Simulation summary

OsZrP (P31m), arsenic at the phosphorus position (next to 6 Os and 3 Zr), on 1 of 9 sublattice sites by LDA (remark: doubtful: it includes the strain energy of another functional's geometry) → energy of substitution 1.3 eV
Ti2C (I4_1/amd), oxygen at the carbon position, on 1 of 8 sublattice sites by PBE (remark: doubtful: it includes the strain energy of another functional's geometry) → energy of substitution -3.2 eV
Zr3HfCN3 (P3m1), fluorine at the carbon position, on 1 of 4 sublattice sites by PBEsol → energy of substitution -2.7 eV
GeSb2S4 (R3m), magnesium at the antimony position (site 1 of 2), on 1 of 8 sublattice sites by rev-vdW-DF2 → energy of substitution -2.5 eV
ordered BiTe0.5Se0.5 (P3m1), chlorine at the selenium position (site 1 of 3), on 1 of 9 sublattice sites by PET-OMat-S (machine-learned potential) (remark: doubtful: it includes the strain energy of another functional's geometry) → energy of substitution -0.6 eV
ordered AlP0.5As0.5 (R3m), zinc at the aluminum position (next to 1 As and 3 P), biaxial ε∥ = +4.5% in (0001) ({111} in cubic indices), 1/14 substitution by PBEsol → energy of substitution 1.4 eV
3R-InSe, arsenic at the selenium position (site 1 of 2), on 1 of 14 sublattice sites by MACE-MPA-0+D3(BJ) (machine-learned potential) → energy of substitution 1.4 eV
Mo3ZrTe8 (Pm), phosphorus at the tellurium position (site 3 of 8), on 1 of 16 sublattice sites by r²SCAN+D3(BJ) → energy of substitution 0.5 eV
orthorhombic RuTe2, bismuth at the ruthenium position, on 1 of 8 sublattice sites by PET-OMat-S (machine-learned potential) → energy of substitution 2.5 eV
InNaF4 (R-3m), cadmium at the indium position, on 1 of 4 sublattice sites by PBEsol → energy of substitution 3.9 eV
SiPCl (P1), bromine at the chlorine position, on 1 of 10 sublattice sites by revPBE+D3(BJ) (remark: doubtful: it includes the strain energy of another functional's geometry) → energy of substitution 0.3 eV
CdMgSSe (P3m1), silver at the cadmium position, on 1 of 9 sublattice sites by PET-OMat-S (machine-learned potential) → energy of substitution 1.4 eV
Zr2CS MAX phase, chlorine at the sulfur position, on 1 of 8 sublattice sites by revTPSS (remark: doubtful: it includes the strain energy of another functional's geometry) → energy of substitution 1.3 eV
Pt3TaS2Se6 (Pm), nitrogen at the sulfur position (next to 2 Pt and 1 Ta), on 1 of 6 sublattice sites by PET-OMat-S (machine-learned potential) (remark: doubtful: it includes the strain energy of another functional's geometry) → energy of substitution 1.6 eV
AlFeBi2O6 (R3), magnesium at the aluminum position, on 1 of 4 sublattice sites by LDA (remark: doubtful: it includes the strain energy of another functional's geometry) → energy of substitution 1.8 eV
ordered MoS0.5Se1.5 (P3m1), antimony at the sulfur position (site 2 of 2), on 1 of 6 sublattice sites by PBE+D3(BJ) → energy of substitution 2.3 eV
Nb3HfC4 (R-3m), zirconium at the hafnium position, on 1 of 4 sublattice sites by r2SCAN (remark: doubtful) → energy of substitution 0.2 eV
InPd2La (P6_3/mmc), lead at the indium position, on 1 of 8 sublattice sites by r²SCAN+rVV10 (remark: doubtful: it includes the strain energy of another functional's geometry) → energy of substitution 0.4 eV
ordered CoGe0.25Si0.75 (R3), iron at the cobalt position (next to 6 Co, 1 Ge and 6 Si), on 1 of 16 sublattice sites by SCAN (remark: doubtful: it includes the strain energy of another functional's geometry) → energy of substitution 0.5 eV
ordered Ge0.25Si0.75 (P2/m), aluminum at the silicon position (next to 1 Ge and 3 Si), on 1 of 24 sublattice sites by PBEsol → energy of substitution 0.8 eV
stishovite (SiO2) (P42/mnm), N substituting for O, 1 in 16 by r2SCAN → energy of substitution 4.7 eV
NbHfS4 (P-3m1), vanadium at the niobium position, on 1 of 4 sublattice sites by LDA (remark: doubtful) → energy of substitution 0.7 eV
Y3In2Al2GaN8 (Cm), Ti substituting for Y (site 3 of 3), 1 in 6 by PET-MAD-S 1.6+D3(BJ) (machine-learned potential) → energy of substitution -0.5 eV
MoNbSe3Te (P3m1), arsenic at the selenium position (site 1 of 3), on 1 of 12 sublattice sites by LAK (remark: doubtful: it includes the strain energy of another functional's geometry) → energy of substitution 1.3 eV